Within RPBE ΔSCF on r²SCAN+rVV10 geometries, a Si atom (in Cl3Si; bonded to 3 Cl, and to Ti of the surface; one of 2 alike) of the adsorbed product of the step Si2Cl6 → SiCl3* + SiCl3* (SiCl3 = trichlorosilyl) on bare TiN(100) (coverage 0.86 per nm²) (remark: its lab check passed, but had no case like this; the product may have lower forms) is found to have a core-level Si 2p3/2 binding energy (from the Fermi level, calibrated to one measured line) of 101.83 eV.